DFT results

Crystal & Symmetry & System & Functional & Remark & Result \\
\hline
Ga4Te2SeS & - & nanosheet & r2SCAN meta-GGA & - & calculated min. direct gap 1.398 eV \\
trigonal In3NP2 & P3m1 & - & DFT (PBEsol) & - & formation energy per atom 0.01 eV/atom \\
orthorhombic WMoN2 & Pmm2 & (010) in-plane biaxial strain of +1% & DFT-LDA & - & D(E) averaged from about 0.2 eV below to about 0.2 eV above EF 0.507 states/eV per atom; mean magnitude of the group velocity on the Fermi surface 5.649 10⁵ m/s; strain energy Es 3.659 meV atom⁻¹; ⟨σ∥⟩ (tension positive) 6.750 GPa \\
orthorhombic Ge2CO6 & C222 & - & PBEsol+D3 & doubtful & hole eff. mass (directional harmonic avg.) 3.056 mₑ \\
tetragonal SrCaFe2Bi4 & P4mm & - & rSCAN & not the ground state; doubtful: it includes the strain energy of another functional's geometry & formation energy per atom -0.24 eV/atom \\
rhombohedral LaIr3 & R-3m & at p = 16 GPa & LAK & - & cell volume per atom 17.8 Å^3/atom \\
Ga4PNSb2 & I-4 & - & PET-OMat-S (machine-learned potential) & - & cell volume per atom 21.7 Å^3/atom \\
monoclinic TiRu3O8 & C2/m & - & MACE-MPA-0 (machine-learned potential) & - & lowest zone-centre optic mode frequency (negative when imaginary) -71.61 cm⁻¹ \\
trigonal GeSi5C6 & P3m1 & - & GFN1-xTB (tight binding) & - & c33 432.0 GPa; c44 112.3 GPa \\
tetragonal W3MoO12 & P4/mmm & - & r2SCAN meta-GGA & doubtful & average electron effective mass 0.25 mₑ \\
TiN & - & (001) in-plane biaxial strain of +1.5% & DFT-LDA & without LO-TO splitting & highest optical phonon frequency at Γ 568 cm⁻¹ \\
trigonal Tl2Al2SSe3 & P3m1 & -0.8% axial strain in the [1-100] direction & HSE06 hybrid DFT & - & calculated band gap Eg 1.34 eV \\